With HSE06 on r2SCAN geometries, we obtain for an O atom (bonded to 3 In and 1 Zn; 3.48 Å from the defect) at interstitial H (charge -1; as a hydroxyl; nearest metals Zn at 2.4 Å, Ga at 2.6 Å, In at 2.6 Å, In at 2.7 Å and Ga at 2.9 Å) in amorphous InGaZnO4 of low density (5.24 g/cm³) (remark: such values missed their lab check; a learned potential made the glass; metals trap two of the electrons, and in HSE06 such forms are almost never as stable as charge +1) a quadrupole coupling C_Q of ¹⁷O of 3.92 MHz.
With optB88-vdW//r2SCAN+rVV10, we obtain for the reaction aniline → NHPh* + H* (by N-H scission, opening one of the surface's Si-O bonds) on a-SiO2 substrate with 4.1 Si-CH3 sites per square nanometre (in-plane cell area 1.45 nm²) (remark: r2SCAN+rVV10 missed its lab check on barriers; may include the release of crowding strain; one patch of a glass that a learned potential made; the saddle covers only part of the step; the slab may have a lower form) an activation barrier (from the adsorbed state) of 1.38 eV and a transition-state energy (relative to the separated reactants) of 0.34 eV.